DFT results

formula & case & method & remark & result \\
\hline
InGaZnO$_4$ with an amorphous structure & Ga atom (bonded to 4 O at 1.80 to 1.86 Å), defect-free, quenched sample 1 & r2SCAN & such values missed their lab check; a learned potential made the glass & quadrupole coupling C_Q of ⁷¹Ga 12.3 MHz; field-gradient asymmetry η 0.31 \\
Ga$_2$O$_3$ with an amorphous structure & Ga atom (bonded to 5 O; 3.35 Å from the defect) at an O vacancy holding one H (charge -1; as H on metal; the missing O was bonded to 3 Ga; nearest metals Ga at 1.7 Å, Ga at 1.9 Å, Ga at 2.2 Å, Ga at 2.7 Å and Ga at 3.2 Å) & r2SCAN & such values missed their lab check; a learned potential made the glass; metals trap two of the electrons, and in HSE06 such forms are almost never as stable as charge +1 & quadrupole coupling C_Q of ⁷¹Ga 25.5 MHz; field-gradient asymmetry η 0.44 \\
amorphous multicomponent oxide with In, Ga and Zn cations in a mole ratio of 3:2:1 & Ga atom (bonded to 4 O; 3.19 Å from the defect) at an O vacancy holding one H (charge +1; as H on metal; the missing O was bonded to 2 In and 1 Zn; nearest metals In at 1.9 Å, Zn at 2.3 Å, In at 2.6 Å, Ga at 2.9 Å and Ga at 3.3 Å) & r2SCAN & such values missed their lab check; a learned potential made the glass; includes a lasting rearrangement of the glass; the sign means little, as η is near 1 & quadrupole coupling C_Q of ⁷¹Ga -9.8 MHz; field-gradient asymmetry η 0.94 \\
amorphous multicomponent oxide with In, Ga and Zn cations in a mole ratio of 2:1:1 & Ga atom (bonded to 4 O; 3.48 Å from the defect) (the lower in coupling of 2 such) at interstitial H (charge +1; as a hydroxyl; nearest metals Zn at 2.3 Å, Zn at 2.3 Å, In at 2.6 Å, Ga at 2.8 Å and In at 3.0 Å) & HSE06 on r2SCAN geometries & such values missed their lab check; a learned potential made the glass; the sign means little, as η is near 1 & quadrupole coupling C_Q of ⁷¹Ga -18.4 MHz \\